Relaxed structures from a DFT study of Si(OEt)4 adsorbed on bare θ-TaN(0001), ending in Ta

They can include metastable forms and reference structures, such as a clean host or a free molecule. Learned potentials proposed many of the starting structures, and made any amorphous part.

A slab (C8H20N36O4SiTa48), relaxed in r2SCAN+rVV10 with the first 36 atoms held:
117
Lattice="10.1499 0 0 -5.0749 8.79 0 0 0 33" pbc="T T F"
Ta 0 0 5
Ta 5.075 0 5
Ta 2.537 1.465 5
Ta 7.612 1.465 5
Ta 0 2.93 5
Ta 5.075 2.93 5
Ta -2.537 4.395 5
Ta 2.537 4.395 5
Ta 0 5.86 5
Ta 5.075 5.86 5
Ta -2.537 7.325 5
Ta 2.537 7.325 5
N 3.383 0 6.44
N 8.458 0 6.44
N 0.846 1.465 6.44
N 5.921 1.465 6.44
N -1.692 2.93 6.44
N 3.383 2.93 6.44
N 0.846 4.395 6.44
N 5.921 4.395 6.44
N -1.692 5.86 6.44
N 3.383 5.86 6.44
N -4.229 7.325 6.44
N 0.846 7.325 6.44
Ta 0 0 7.88
Ta 5.075 0 7.88
Ta 2.537 1.465 7.88
Ta 7.612 1.465 7.88
Ta 0 2.93 7.88
Ta 5.075 2.93 7.88
Ta -2.537 4.395 7.88
Ta 2.537 4.395 7.88
Ta 0 5.86 7.88
Ta 5.075 5.86 7.88
Ta -2.537 7.325 7.88
Ta 2.537 7.325 7.88
N 0.845 1.464 9.321
N 5.919 1.463 9.321
N -1.692 2.931 9.321
N 3.38 2.931 9.324
N 0.847 4.397 9.329
N 5.919 4.396 9.321
N -1.689 5.861 9.324
N 3.381 5.857 9.325
N -4.229 7.323 9.325
N 0.846 7.321 9.326
N -1.692 8.787 9.322
N 3.383 8.788 9.32
Ta 0 0.002 10.763
Ta 2.535 1.463 10.764
Ta 7.612 1.466 10.759
Ta 0.001 2.936 10.767
Ta 5.072 2.93 10.762
Ta -2.537 4.398 10.764
Ta 2.535 4.394 10.78
Ta 0.002 5.859 10.782
Ta 5.071 5.858 10.769
Ta -2.534 7.324 10.77
Ta 2.538 7.322 10.772
Ta 0.002 8.784 10.768
N 3.387 0.001 12.176
N 8.469 0.027 12.161
N 0.843 1.469 12.173
N 5.918 1.464 12.176
N 3.379 2.929 12.187
N 8.457 2.928 12.17
N 0.846 4.398 12.209
N 5.923 4.39 12.172
N 3.376 5.834 12.198
N -1.685 5.856 12.192
N -4.228 7.324 12.202
N 0.829 7.308 12.198
Ta 5.059 0.03 13.644
Ta 10.125 0.03 13.631
Ta 2.566 1.488 13.624
Ta 7.619 1.453 13.631
Ta -0.006 2.894 13.631
Ta 5.095 2.922 13.63
Ta 7.614 4.364 13.627
Ta 5.079 5.845 13.632
Ta -2.517 7.325 13.639
Ta 2.512 7.348 13.617
Ta 2.575 4.37 13.737
Ta -0.058 5.84 13.745
O 5.91 7.324 14.961
Si 1.86 6.174 15.78
O 2.471 4.573 15.955
O 0.183 5.787 15.954
H -0.071 3.789 16.447
H -2.322 4.837 16.411
C 5.748 7.217 16.416
H 4.399 4.091 16.503
H 3.04 2.018 16.552
H 4.673 7.258 16.602
H 6.124 6.228 16.686
H 1.017 0.505 16.824
H 8.338 0.538 16.92
C -0.23 4.778 16.901
H -2.595 8.298 16.878
H 0.961 8.435 16.906
C 3.399 4.093 16.957
C -3.662 8.321 17.119
O 2.251 6.831 17.25
C -1.671 4.97 17.283
C 3.003 2.709 17.399
H -1.835 5.968 17.692
C 1.678 8.079 17.66
H 1.997 2.7 17.822
H 3.382 4.806 17.783
H 0.425 4.867 17.773
C 7.833 0.326 17.867
H -1.956 4.224 18.029
H 7.394 1.257 18.233
H 3.706 2.349 18.155
H -3.786 8.2 18.198
H 1.125 7.893 18.587
H 3.495 8.767 18.593

A slab (C8H20N36O4SiTa48), relaxed in r2SCAN+rVV10 with the first 36 atoms held:
117
Lattice="10.1499 0 0 -5.0749 8.79 0 0 0 33" pbc="T T F"
Ta 0 0 5
Ta 5.075 0 5
Ta 2.537 1.465 5
Ta 7.612 1.465 5
Ta 0 2.93 5
Ta 5.075 2.93 5
Ta -2.537 4.395 5
Ta 2.537 4.395 5
Ta 0 5.86 5
Ta 5.075 5.86 5
Ta -2.537 7.325 5
Ta 2.537 7.325 5
N 3.383 0 6.44
N 8.458 0 6.44
N 0.846 1.465 6.44
N 5.921 1.465 6.44
N -1.692 2.93 6.44
N 3.383 2.93 6.44
N 0.846 4.395 6.44
N 5.921 4.395 6.44
N -1.692 5.86 6.44
N 3.383 5.86 6.44
N -4.229 7.325 6.44
N 0.846 7.325 6.44
Ta 0 0 7.88
Ta 5.075 0 7.88
Ta 2.537 1.465 7.88
Ta 7.612 1.465 7.88
Ta 0 2.93 7.88
Ta 5.075 2.93 7.88
Ta -2.537 4.395 7.88
Ta 2.537 4.395 7.88
Ta 0 5.86 7.88
Ta 5.075 5.86 7.88
Ta -2.537 7.325 7.88
Ta 2.537 7.325 7.88
N 8.457 0.003 9.322
N 0.842 1.47 9.325
N 5.923 1.464 9.322
N -1.692 2.93 9.334
N 3.384 2.929 9.321
N 0.842 4.391 9.324
N 5.926 4.392 9.324
N -1.694 5.855 9.327
N 3.385 5.858 9.319
N -4.229 7.326 9.318
N 0.844 7.321 9.318
N -1.694 8.789 9.319
Ta -0.003 0.009 10.763
Ta 2.536 1.469 10.763
Ta 7.613 1.467 10.78
Ta -0.007 2.932 10.79
Ta 5.08 2.927 10.767
Ta 2.539 4.393 10.762
Ta 7.613 4.39 10.792
Ta -0.002 5.854 10.767
Ta 5.081 5.859 10.762
Ta -2.54 7.326 10.761
Ta 2.537 7.323 10.755
Ta 0 8.786 10.758
N 3.378 0.008 12.163
N 0.848 1.475 12.191
N 5.923 1.458 12.181
N 3.394 2.931 12.178
N 8.455 2.914 12.236
N 0.851 4.387 12.191
N 5.907 4.385 12.191
N -1.686 5.875 12.206
N 3.386 5.858 12.164
N 0.848 7.316 12.161
N 5.911 7.337 12.162
N 3.374 8.785 12.181
Ta 5.068 0.022 13.611
Ta 2.563 1.458 13.637
Ta 5.069 2.945 13.643
Ta 2.549 4.401 13.631
Ta 0.039 5.874 13.623
Ta 5.036 5.869 13.628
Ta 2.517 7.3 13.615
Ta -2.557 7.365 13.625
Ta 5.092 8.748 13.617
Ta 7.585 1.39 13.719
Ta 7.593 4.391 13.693
Ta 0.075 2.916 13.756
O -1.631 6.006 14.988
O 7.717 1.424 15.921
O -0.282 2.986 15.933
Si 8.144 3.066 15.869
C -1.445 6.333 16.407
H -0.752 7.178 16.421
H 3.991 8.742 16.439
H 2.088 1.708 16.496
H 1.717 7.749 16.468
H -3.166 7.6 16.644
H 1.287 4.042 16.71
H 5.351 2.391 16.803
C 8.231 0.494 16.901
H -0.974 5.467 16.871
H 6.672 5.877 16.926
C 0.642 3.216 17.03
H 5.134 4.129 17.007
C -2.753 6.679 17.065
C 1.46 1.99 17.347
C 2.067 8.335 17.326
O 7.824 3.588 17.401
C 5.376 3.204 17.534
H 0.831 1.138 17.611
H 6.29 0.087 17.743
H 8.606 1.083 17.744
H 0.041 3.529 17.886
H -2.58 6.82 18.136
H 2.454 7.644 18.078
H 2.118 2.213 18.19
C 6.712 3.288 18.243
H 4.592 3.013 18.271
H 6.918 2.344 18.763
H 6.687 4.076 19.002

A slab (C8H20N36O4SiTa48), relaxed in r2SCAN+rVV10 with the first 36 atoms held:
117
Lattice="10.1499 0 0 -5.0749 8.79 0 0 0 33" pbc="T T F"
Ta 0 0 5
Ta 5.075 0 5
Ta 2.537 1.465 5
Ta 7.612 1.465 5
Ta 0 2.93 5
Ta 5.075 2.93 5
Ta -2.537 4.395 5
Ta 2.537 4.395 5
Ta 0 5.86 5
Ta 5.075 5.86 5
Ta -2.537 7.325 5
Ta 2.537 7.325 5
N 3.383 0 6.44
N 8.458 0 6.44
N 0.846 1.465 6.44
N 5.921 1.465 6.44
N -1.692 2.93 6.44
N 3.383 2.93 6.44
N 0.846 4.395 6.44
N 5.921 4.395 6.44
N -1.692 5.86 6.44
N 3.383 5.86 6.44
N -4.229 7.325 6.44
N 0.846 7.325 6.44
Ta 0 0 7.88
Ta 5.075 0 7.88
Ta 2.537 1.465 7.88
Ta 7.612 1.465 7.88
Ta 0 2.93 7.88
Ta 5.075 2.93 7.88
Ta -2.537 4.395 7.88
Ta 2.537 4.395 7.88
Ta 0 5.86 7.88
Ta 5.075 5.86 7.88
Ta -2.537 7.325 7.88
Ta 2.537 7.325 7.88
N 3.388 0.001 9.325
N 8.454 0.002 9.325
N 0.847 1.464 9.321
N 5.92 1.463 9.333
N 3.386 2.929 9.322
N 8.454 2.923 9.324
N 0.843 4.394 9.319
N 5.92 4.39 9.322
N -1.692 5.858 9.318
N 3.381 5.862 9.318
N -4.227 7.325 9.319
N 0.844 7.329 9.327
Ta 0.001 0.001 10.762
Ta 5.076 0.004 10.791
Ta 2.542 1.467 10.768
Ta 7.606 1.462 10.789
Ta -0.002 2.924 10.762
Ta 5.075 2.927 10.78
Ta 2.536 4.398 10.758
Ta 7.609 4.385 10.762
Ta -0.003 5.859 10.761
Ta 5.075 5.861 10.755
Ta -2.531 7.325 10.762
Ta 2.535 7.33 10.769
N 3.371 0.01 12.19
N 8.464 0.004 12.19
N 0.858 1.459 12.178
N 5.92 1.479 12.234
N 3.382 2.938 12.184
N 8.458 2.916 12.192
N 0.839 4.382 12.16
N 5.912 4.397 12.178
N -1.7 5.847 12.164
N 3.385 5.868 12.162
N -4.226 7.324 12.164
N 0.85 7.308 12.21
Ta 2.531 1.451 13.647
Ta 0.021 2.925 13.629
Ta -2.518 4.426 13.617
Ta 2.523 4.371 13.611
Ta -0.025 5.818 13.623
Ta 5.06 5.886 13.615
Ta -2.569 7.316 13.63
Ta 2.573 7.3 13.637
Ta -5.061 8.77 13.632
Ta 5.059 0.011 13.689
Ta 5.055 3.011 13.719
Ta 7.686 1.459 13.751
O 0.91 7.142 14.997
Si 5.585 1.337 15.874
O 7.311 1.299 15.936
O 5.244 3.011 15.923
H 6.885 4.23 16.272
H 4.811 5.654 16.319
H -0.224 0.394 16.366
H 2.332 5.388 16.488
C 0.874 6.971 16.454
H 0.655 4.821 16.585
H 2.72 1.923 16.685
H -0.158 7.167 16.749
C 5.977 3.9 16.799
H 8.706 2.463 16.894
C 1.341 5.609 16.897
H 1.51 7.752 16.865
C 8.206 1.503 17.062
H 2.58 0.243 17.218
C 9.21 0.387 17.195
C 5.128 5.074 17.195
H 3.655 8.198 17.23
O 5.225 0.883 17.424
C 2.789 1.26 17.555
H 6.276 3.322 17.678
H 4.233 4.747 17.728
H 5.706 5.739 17.84
H 7.578 1.564 17.954
H 1.412 5.615 17.99
H 9.776 0.53 18.12
C 4.144 1.357 18.224
H 2.012 1.563 18.262
H 4.342 2.396 18.516
H 4.161 0.754 19.137

A slab (C8H20N36O4SiTa48), relaxed in r2SCAN+rVV10 with the first 36 atoms held:
117
Lattice="10.1499 0 0 -5.0749 8.79 0 0 0 33" pbc="T T F"
Ta 0 0 5
Ta 5.075 0 5
Ta 2.537 1.465 5
Ta 7.612 1.465 5
Ta 0 2.93 5
Ta 5.075 2.93 5
Ta -2.537 4.395 5
Ta 2.537 4.395 5
Ta 0 5.86 5
Ta 5.075 5.86 5
Ta -2.537 7.325 5
Ta 2.537 7.325 5
N 3.383 0 6.44
N 8.458 0 6.44
N 0.846 1.465 6.44
N 5.921 1.465 6.44
N -1.692 2.93 6.44
N 3.383 2.93 6.44
N 0.846 4.395 6.44
N 5.921 4.395 6.44
N -1.692 5.86 6.44
N 3.383 5.86 6.44
N -4.229 7.325 6.44
N 0.846 7.325 6.44
Ta 0 0 7.88
Ta 5.075 0 7.88
Ta 2.537 1.465 7.88
Ta 7.612 1.465 7.88
Ta 0 2.93 7.88
Ta 5.075 2.93 7.88
Ta -2.537 4.395 7.88
Ta 2.537 4.395 7.88
Ta 0 5.86 7.88
Ta 5.075 5.86 7.88
Ta -2.537 7.325 7.88
Ta 2.537 7.325 7.88
N 3.384 0 9.334
N 8.458 0.001 9.318
N 0.852 1.464 9.325
N 5.917 1.46 9.327
N 3.382 2.925 9.324
N 8.458 2.927 9.319
N 0.845 4.396 9.322
N 5.918 4.391 9.318
N -1.693 5.862 9.322
N 3.38 5.861 9.319
N -4.226 7.326 9.322
N 0.841 7.328 9.325
Ta 0.009 0.002 10.763
Ta 2.542 1.46 10.79
Ta 7.614 1.463 10.762
Ta 0.005 2.931 10.764
Ta 5.07 2.925 10.767
Ta 2.535 4.395 10.762
Ta 7.609 4.393 10.758
Ta -0.005 5.863 10.767
Ta 5.073 5.859 10.755
Ta -2.536 7.327 10.779
Ta 2.534 7.33 10.762
Ta -0.005 8.788 10.792
N 0.854 1.471 12.193
N 5.93 1.476 12.207
N -1.682 2.929 12.164
N 3.373 2.932 12.188
N 0.841 4.404 12.178
N 5.912 4.392 12.161
N -1.699 5.858 12.181
N 3.38 5.861 12.164
N 0.843 7.307 12.19
N 5.921 7.315 12.18
N -1.704 8.781 12.235
N 3.399 8.788 12.163
Ta 7.656 1.464 13.627
Ta -0.018 2.949 13.636
Ta 5.071 2.969 13.626
Ta -2.516 4.401 13.611
Ta 2.538 4.408 13.633
Ta 5.062 5.831 13.614
Ta 0.015 5.862 13.644
Ta 2.563 7.295 13.628
Ta 5.033 8.788 13.616
Ta -2.592 7.265 13.718
Ta 0.004 8.771 13.695
Ta 2.496 1.53 13.753
O 6.022 1.59 14.99
O 2.782 1.275 15.931
O -2.648 7.415 15.916
Si -1.412 8.585 15.873
C 6.207 1.886 16.417
H 2.218 3.962 16.387
H 5.701 5.46 16.372
H -4.586 7.953 16.393
H 6.589 2.91 16.452
H 8.166 1.03 16.658
H -0.659 5.817 16.78
H 1.041 1.849 16.856
H 5.22 1.846 16.875
C -3.74 7.434 16.865
H 1.754 8.678 16.897
C 7.157 0.915 17.062
C 2.116 1.911 17.055
H 0.962 6.451 17.074
C 2.557 3.342 17.224
C 6.033 6.029 17.249
H 3.642 3.424 17.301
O -0.821 8.548 17.414
C 0.009 6.214 17.551
H 6.884 5.504 17.69
H -3.41 8.008 17.734
H 2.364 1.324 17.941
H 5.213 6.053 17.971
H 7.177 1.11 18.138
H 2.111 3.746 18.137
H 0.177 5.42 18.283
C -0.587 7.417 18.252
H -1.535 7.136 18.73
H 0.084 7.762 19.044

A slab (C8H20N36O4SiTa48), relaxed in r2SCAN+rVV10 with the first 36 atoms held:
117
Lattice="10.1499 0 0 -5.0749 8.79 0 0 0 33" pbc="T T F"
Ta 0 0 5
Ta 5.075 0 5
Ta 2.537 1.465 5
Ta 7.612 1.465 5
Ta 0 2.93 5
Ta 5.075 2.93 5
Ta -2.537 4.395 5
Ta 2.537 4.395 5
Ta 0 5.86 5
Ta 5.075 5.86 5
Ta -2.537 7.325 5
Ta 2.537 7.325 5
N 3.383 0 6.44
N 8.458 0 6.44
N 0.846 1.465 6.44
N 5.921 1.465 6.44
N -1.692 2.93 6.44
N 3.383 2.93 6.44
N 0.846 4.395 6.44
N 5.921 4.395 6.44
N -1.692 5.86 6.44
N 3.383 5.86 6.44
N -4.229 7.325 6.44
N 0.846 7.325 6.44
Ta 0 0 7.88
Ta 5.075 0 7.88
Ta 2.537 1.465 7.88
Ta 7.612 1.465 7.88
Ta 0 2.93 7.88
Ta 5.075 2.93 7.88
Ta -2.537 4.395 7.88
Ta 2.537 4.395 7.88
Ta 0 5.86 7.88
Ta 5.075 5.86 7.88
Ta -2.537 7.325 7.88
Ta 2.537 7.325 7.88
N 8.456 -0.001 9.319
N 0.844 1.468 9.319
N 5.92 1.463 9.318
N -1.693 2.934 9.326
N 3.385 2.93 9.319
N 0.842 4.396 9.325
N 5.925 4.396 9.324
N -1.692 5.858 9.333
N 3.384 5.859 9.321
N -4.226 7.324 9.323
N 0.842 7.318 9.324
N -1.693 8.785 9.323
Ta -0.001 0.003 10.759
Ta 2.537 1.466 10.757
Ta 7.609 1.464 10.76
Ta -0.002 2.935 10.772
Ta 5.08 2.93 10.761
Ta -2.536 4.399 10.788
Ta 2.538 4.396 10.763
Ta -0.006 5.857 10.788
Ta 5.08 5.862 10.766
Ta -2.537 7.322 10.781
Ta 2.536 7.319 10.762
Ta -0.004 8.78 10.762
N 3.374 0.001 12.181
N 0.845 1.474 12.167
N 5.912 1.452 12.163
N 3.384 2.929 12.165
N 8.46 2.912 12.206
N 0.852 4.397 12.192
N 5.908 4.404 12.185
N -1.691 5.874 12.233
N 3.396 5.855 12.177
N -4.228 7.331 12.184
N 0.847 7.312 12.19
N 3.377 8.779 12.162
Ta 5.094 0.03 13.615
Ta 7.589 1.435 13.618
Ta 2.519 1.485 13.617
Ta 5.036 2.919 13.627
Ta 2.552 4.375 13.637
Ta 5.069 5.843 13.642
Ta 2.568 7.324 13.629
Ta 5.065 8.767 13.613
Ta 0.029 2.905 13.651
Ta 7.589 4.406 13.68
Ta 0.079 5.86 13.743
Ta -2.562 7.4 13.725
O 8.477 2.81 14.99
Si -1.984 5.698 15.862
O -0.259 5.699 15.917
O -2.373 7.355 15.936
H 7.782 1.285 16.211
C 8.138 2.315 16.343
H 2.496 5.229 16.25
H -0.807 8.651 16.333
H 2.161 1.179 16.365
H 7.316 2.936 16.692
H 0.018 1.816 16.784
H 5.322 6.241 16.785
C -1.699 8.26 16.843
H 0.964 6.996 16.945
H 1.493 3.973 17.01
C 0.624 5.96 17.042
C 1.799 5.016 17.072
C 2.452 0.585 17.239
C -0.814 2.353 17.243
H 5.182 4.537 17.225
O -2.303 5.176 17.397
H -0.519 3.379 17.454
C 5.41 5.531 17.613
H 1.543 0.191 17.699
H -1.382 7.679 17.713
H 2.954 1.249 17.947
H 0.014 5.855 17.942
H 2.345 5.166 18.008
H -1.067 1.867 18.189
C 6.781 5.584 18.253
H 4.657 5.796 18.359
H -3.166 6.6 18.614
H 6.821 4.918 19.12

A slab (C8H20N36O4SiTa48), relaxed in r2SCAN+rVV10 with the first 36 atoms held:
117
Lattice="10.1499 0 0 -5.0749 8.79 0 0 0 33" pbc="T T F"
Ta 0 0 5
Ta 5.075 0 5
Ta 2.537 1.465 5
Ta 7.612 1.465 5
Ta 0 2.93 5
Ta 5.075 2.93 5
Ta -2.537 4.395 5
Ta 2.537 4.395 5
Ta 0 5.86 5
Ta 5.075 5.86 5
Ta -2.537 7.325 5
Ta 2.537 7.325 5
N 3.383 0 6.44
N 8.458 0 6.44
N 0.846 1.465 6.44
N 5.921 1.465 6.44
N -1.692 2.93 6.44
N 3.383 2.93 6.44
N 0.846 4.395 6.44
N 5.921 4.395 6.44
N -1.692 5.86 6.44
N 3.383 5.86 6.44
N -4.229 7.325 6.44
N 0.846 7.325 6.44
Ta 0 0 7.88
Ta 5.075 0 7.88
Ta 2.537 1.465 7.88
Ta 7.612 1.465 7.88
Ta 0 2.93 7.88
Ta 5.075 2.93 7.88
Ta -2.537 4.395 7.88
Ta 2.537 4.395 7.88
Ta 0 5.86 7.88
Ta 5.075 5.86 7.88
Ta -2.537 7.325 7.88
Ta 2.537 7.325 7.88
N 3.383 -0.001 9.321
N 8.456 0.003 9.323
N 0.842 1.468 9.324
N 5.925 1.465 9.324
N -1.692 2.929 9.333
N 3.384 2.929 9.319
N 0.843 4.39 9.323
N 5.925 4.393 9.323
N -1.694 5.855 9.323
N 3.383 5.859 9.32
N -4.23 7.325 9.318
N 0.845 7.324 9.319
Ta -0.005 0.008 10.765
Ta 2.536 1.467 10.762
Ta 7.614 1.468 10.787
Ta -0.004 2.929 10.787
Ta 5.084 2.93 10.766
Ta -2.536 4.391 10.786
Ta 2.536 4.392 10.761
Ta -0.004 5.853 10.764
Ta 5.078 5.861 10.761
Ta -2.539 7.323 10.761
Ta 2.535 7.326 10.761
Ta 0.002 8.789 10.762
N 8.447 0.002 12.184
N 0.846 1.472 12.189
N 5.928 1.457 12.187
N -1.691 2.931 12.25
N 3.394 2.928 12.164
N 0.846 4.386 12.183
N 5.926 4.399 12.185
N -1.7 5.856 12.184
N 3.381 5.857 12.157
N -4.236 7.335 12.162
N 0.84 7.316 12.164
N -1.693 8.787 12.159
Ta 2.567 1.449 13.629
Ta 5.028 2.926 13.622
Ta 2.559 4.401 13.631
Ta 0.015 5.891 13.62
Ta 5.043 5.879 13.625
Ta -2.545 7.347 13.63
Ta 2.534 7.295 13.626
Ta 5.096 8.75 13.62
Ta -0.023 8.772 13.631
Ta 7.588 1.415 13.742
Ta 0.044 2.941 13.741
Ta -2.556 4.435 13.737
O 7.652 1.507 15.9
O 0.014 2.865 15.914
O 7.497 4.356 15.897
Si -1.677 2.972 16.095
H 6.132 5.838 16.14
H 1.625 1.673 16.304
H 6.338 0.024 16.367
H 2.433 4.024 16.42
H 5.024 3.655 16.679
H 3.582 7.936 16.687
C 1.045 2.432 16.844
C 6.611 5.091 16.788
C 7.095 0.604 16.905
C 1.914 3.58 17.277
C 5.592 4.198 17.442
H -2.916 5.632 17.502
C 3.091 8.507 17.481
H 6.618 1.224 17.663
H 0.538 1.953 17.682
O 8.45 2.912 17.771
H 1.345 4.364 17.777
H 8.91 0.305 18.02
H 2.679 3.207 17.964
H 4.884 4.817 17.999
H 6.053 3.483 18.125
H -0.729 4.698 18.214
H 2.634 7.799 18.178
C -1.334 3.918 18.696
H -2.244 4.405 19.069
H 0.369 2.907 19.589
C -0.597 3.321 19.877
H -1.195 2.524 20.323
H -0.424 4.088 20.636

A slab (C8H20N36O4SiTa48), relaxed in r2SCAN+rVV10 with the first 36 atoms held:
117
Lattice="10.1499 0 0 -5.0749 8.79 0 0 0 33" pbc="T T F"
Ta 0 0 5
Ta 5.075 0 5
Ta 2.537 1.465 5
Ta 7.612 1.465 5
Ta 0 2.93 5
Ta 5.075 2.93 5
Ta -2.537 4.395 5
Ta 2.537 4.395 5
Ta 0 5.86 5
Ta 5.075 5.86 5
Ta -2.537 7.325 5
Ta 2.537 7.325 5
N 3.383 0 6.44
N 8.458 0 6.44
N 0.846 1.465 6.44
N 5.921 1.465 6.44
N -1.692 2.93 6.44
N 3.383 2.93 6.44
N 0.846 4.395 6.44
N 5.921 4.395 6.44
N -1.692 5.86 6.44
N 3.383 5.86 6.44
N -4.229 7.325 6.44
N 0.846 7.325 6.44
Ta 0 0 7.88
Ta 5.075 0 7.88
Ta 2.537 1.465 7.88
Ta 7.612 1.465 7.88
Ta 0 2.93 7.88
Ta 5.075 2.93 7.88
Ta -2.537 4.395 7.88
Ta 2.537 4.395 7.88
Ta 0 5.86 7.88
Ta 5.075 5.86 7.88
Ta -2.537 7.325 7.88
Ta 2.537 7.325 7.88
N 3.385 0.003 9.328
N 8.457 0.002 9.319
N 0.85 1.464 9.322
N 5.915 1.464 9.328
N 3.385 2.925 9.327
N 8.457 2.927 9.319
N 0.846 4.395 9.319
N 5.918 4.39 9.322
N -1.692 5.861 9.319
N 3.383 5.858 9.318
N -4.227 7.324 9.32
N 0.843 7.328 9.322
Ta 0.002 0 10.762
Ta 5.071 0.003 10.787
Ta 2.541 1.464 10.786
Ta 7.608 1.465 10.767
Ta 0.002 2.929 10.762
Ta 5.071 2.925 10.785
Ta 2.542 4.391 10.765
Ta 7.611 4.392 10.759
Ta -0.002 5.863 10.76
Ta 5.074 5.856 10.76
Ta -2.534 7.329 10.769
Ta 2.536 7.328 10.759
N 3.378 0.003 12.202
N 8.461 0.005 12.17
N 0.848 1.463 12.19
N 5.907 1.464 12.218
N 3.378 2.928 12.197
N 8.461 2.922 12.17
N 0.845 4.402 12.165
N 5.921 4.397 12.18
N -1.694 5.856 12.171
N 3.382 5.864 12.168
N 0.847 7.313 12.181
N 5.925 7.316 12.168
Ta 10.128 0.009 13.626
Ta 7.625 1.451 13.632
Ta -0.026 2.918 13.625
Ta -2.539 4.402 13.612
Ta 2.513 4.425 13.625
Ta 0.017 5.822 13.631
Ta 5.101 5.902 13.626
Ta -2.55 7.294 13.64
Ta 2.549 7.314 13.616
Ta 5.085 2.986 13.734
Ta 0.026 8.747 13.726
Ta 2.463 1.465 13.767
O 4.582 3.222 15.76
O -0.551 8.401 15.8
Si 4.505 1.422 15.888
O 2.773 1.456 15.908
H 0.169 5.592 15.861
H 4.773 6.06 16.019
H 2.979 4.405 16.332
H 0.906 1.736 16.65
H -1.393 6.035 16.63
H 1.201 7.675 16.635
C 3.99 4.138 16.691
C -0.311 6.147 16.695
H -3.683 8.07 16.659
C 0.12 7.58 16.788
C 4.825 5.376 16.884
C 1.856 1.344 17.022
H 7.74 0.777 17.113
H 6.525 2.925 17.117
H 5.869 5.137 17.086
O 5.108 1.437 17.428
C -3.36 8.706 17.489
H 3.877 3.597 17.634
H 0.051 5.606 17.577
H 4.419 5.954 17.719
H 2.23 1.99 17.821
H -0.132 7.994 17.764
C 6.261 2.161 17.856
H -2.421 8.322 17.889
C 7.442 1.235 18.06
H -4.118 8.659 18.276
H 8.295 1.805 18.44
H 7.205 0.446 18.777
H 5.999 2.666 18.792

A slab (C8H20N36O4SiTa48), relaxed in r2SCAN+rVV10 with the first 36 atoms held:
117
Lattice="10.1499 0 0 -5.0749 8.79 0 0 0 33" pbc="T T F"
Ta 0 0 5
Ta 5.075 0 5
Ta 2.537 1.465 5
Ta 7.612 1.465 5
Ta 0 2.93 5
Ta 5.075 2.93 5
Ta -2.537 4.395 5
Ta 2.537 4.395 5
Ta 0 5.86 5
Ta 5.075 5.86 5
Ta -2.537 7.325 5
Ta 2.537 7.325 5
N 3.383 0 6.44
N 8.458 0 6.44
N 0.846 1.465 6.44
N 5.921 1.465 6.44
N -1.692 2.93 6.44
N 3.383 2.93 6.44
N 0.846 4.395 6.44
N 5.921 4.395 6.44
N -1.692 5.86 6.44
N 3.383 5.86 6.44
N -4.229 7.325 6.44
N 0.846 7.325 6.44
Ta 0 0 7.88
Ta 5.075 0 7.88
Ta 2.537 1.465 7.88
Ta 7.612 1.465 7.88
Ta 0 2.93 7.88
Ta 5.075 2.93 7.88
Ta -2.537 4.395 7.88
Ta 2.537 4.395 7.88
Ta 0 5.86 7.88
Ta 5.075 5.86 7.88
Ta -2.537 7.325 7.88
Ta 2.537 7.325 7.88
N 3.384 -0.001 9.321
N 8.457 0 9.334
N 0.842 1.461 9.324
N 5.926 1.462 9.325
N 3.386 2.928 9.319
N 8.456 2.925 9.327
N 0.844 4.391 9.318
N 5.921 4.395 9.318
N -1.694 5.859 9.319
N 3.382 5.863 9.322
N -4.233 7.33 9.325
N 0.848 7.324 9.322
Ta 10.143 0.001 10.79
Ta 2.538 1.463 10.762
Ta 7.613 1.46 10.792
Ta -0.002 2.924 10.767
Ta 5.081 2.929 10.762
Ta 2.537 4.393 10.755
Ta 7.61 4.396 10.761
Ta 0 5.856 10.758
Ta 5.072 5.869 10.763
Ta -2.539 7.329 10.763
Ta 2.538 7.327 10.78
Ta 0.005 8.787 10.767
N 3.394 0 12.178
N 0.851 1.457 12.191
N 5.907 1.454 12.191
N -1.686 2.944 12.207
N 3.386 2.928 12.164
N 0.848 4.386 12.161
N 5.911 4.407 12.162
N -1.697 5.868 12.163
N 3.374 5.855 12.181
N -4.228 7.335 12.191
N 0.847 7.318 12.18
N 3.38 8.774 12.236
Ta 5.069 0.015 13.643
Ta 2.549 1.47 13.632
Ta 0.039 2.943 13.623
Ta 5.036 2.939 13.628
Ta -2.556 4.434 13.625
Ta 2.517 4.37 13.614
Ta 5.092 5.818 13.617
Ta -0.007 5.882 13.611
Ta -2.512 7.318 13.637
Ta 7.593 1.461 13.694
Ta 2.509 7.25 13.719
Ta -5 8.776 13.756
O -1.631 3.076 14.989
Si 8.143 0.136 15.871
O 9.867 0.054 15.932
O 2.637 7.286 15.919
C -1.44 3.401 16.408
H -0.747 4.246 16.42
H 3.964 5.797 16.446
H 1.677 4.834 16.462
H -3.002 7.536 16.493
H 1.301 1.091 16.703
H 6.994 4.671 16.654
H 0.272 8.253 16.81
H -0.966 2.536 16.869
H 6.677 2.949 16.932
C 3.133 6.35 16.903
C 0.646 0.274 17.025
H 5.137 1.203 17.005
C 7.405 3.748 17.071
C 2.03 5.414 17.322
C -3.629 7.826 17.342
O 7.826 0.656 17.404
C 5.375 0.28 17.537
H 5.879 6.984 17.601
H 1.183 5.967 17.736
H 3.51 6.934 17.748
H 0.051 0.595 17.882
H 7.582 3.885 18.141
H 2.405 4.718 18.075
C 6.711 0.364 18.246
H -2.972 8.037 18.19
H 4.59 0.097 18.274
H 1.84 8.213 18.773
H 6.687 1.158 19
